Simulation summary

compound & case & method & remark & E − E_polar for the same capacitor stack [meV per formula unit] & ΔE_interfaces+field relative to the polar capacitor [J/m^2] \\
\hline
a shorted capacitor of monoclinic (P21/c) HfO2 (001) between Pt(110) electrodes & 8 cation planes thick, clamped to the polar phase's lattice, twofold axis a along the polar phase's long axis, fcc Pt strained to fit the film, abrupt single-domain model & r²SCAN+rVV10 & not checked against measurements; the electrode is strained by up to 6.2%; an electrode reconstructed; an electrode reconstructed in the reference capacitor & -29 & 0.10 \\